DFT results

Task: estimate the r2SCAN result for wurtzite Ga0.75Sc0.25N with Al on 50% of the cation sites (stress-free, one quasi-random Al24Sc12Ga12N48 cell) (remark: not checked against measurements).
Answer: static permittivity perpendicular to c (at fixed strain) 9.54 and static permittivity along c (at fixed strain) 12.25

Q: What does r2SCAN+rVV10 give for In and Y co-doped wurtzite AlN (12.5% and 12.5% of cation sites, respectively) (zero pressure, one Al<sub>36</sub>In<sub>6</sub>Y<sub>6</sub>N<sub>48</sub> SQS)?
A: The static permittivity perpendicular to c (at fixed strain) is 9.28 and the static permittivity along c (at fixed strain) is 11.40.